First-principles data

Rb2K2SeS in Pmn2_1 was studied in HSE12s, where its compression modulus equals 19 GPa.
Within LDA, Zn2Hg2SeTe3 in P3m1 is found to have a compression modulus of 52 GPa.
Within AFQMC, zinc-blende ZnS is found to have a compression modulus of 84 GPa. Measurements on ZnS (F-43m) find a bulk modulus of 77 GPa (zincblende, low-temperature limit).
Within PBEsol, BaSrAg2Sb2 in P-3m1 is found to have a compression modulus of 47 GPa.
Hg2PI2 in P-1 was studied in HSE06+D3(BJ), where its compression modulus equals 19 GPa.
Pd9Mg2Cd in P-3m1 was studied in PBEsol, where its compression modulus equals 157 GPa.
PtCu2Al2 in P3m1 was studied in PBEsol, where its compression modulus equals 140 GPa.
ordered Sr0.5Ca0.5O in R-3m was studied in vdW-DF-C09, where its compression modulus equals 110 GPa.
ordered In0.5Al0.5S in P-1 was studied in PBEsol, where its compression modulus equals 24 GPa.
Within PBEsol, BeZn3O4 in P-4m2 is found to have a compression modulus of 158 GPa.
Ag6InSn in P-6m2 was studied in MACE-MPA-0 (machine-learned potential), where its compression modulus equals 64 GPa.
Al3BN2Sb2 in Cm was studied in PET-OMat-S (machine-learned potential), where its compression modulus equals 89 GPa.
In2S2Se in Cc was studied in HISS+SOC, where its compression modulus equals 22 GPa.
Within HSE06+D3(BJ), As5P3 in P3m1 is found to have a compression modulus of 34 GPa.
WMoVC3 in P-6 was studied in PET-OMat-S (machine-learned potential), where its compression modulus equals 342 GPa.
La6ZnGaIn4 in I4/mmm was studied in SevenNet-l3i5 (machine-learned potential), where its compression modulus equals 44 GPa.
CaAl2S4 in R-3m was studied in LDA, where its compression modulus equals 44 GPa.
Within PBEsol, ScCd3AlO6 in R3m is found to have a compression modulus of 137 GPa.
Within PBEsol, Hf3Sn in Pm-3n is found to have a compression modulus of 118 GPa.
CdZn3S2Se2 in Pm was studied in Stillinger-Weber (force field), where its compression modulus equals 72 GPa.
Within PET-MAD-S 1.6 (machine-learned potential), WNb2Al9 in Fmmm is found to have a compression modulus of 134 GPa.
Within r2SCAN, IrGa2 in Fm-3m is found to have a compression modulus of 154 GPa.
Within PET-MAD-S 1.6 (machine-learned potential), In2Al2PBi3 in P3m1 is found to have a compression modulus of 45 GPa.
Zr6MoSn in Pm-3 was studied in PET-MAD-S 1.6 (machine-learned potential), where its compression modulus equals 99 GPa.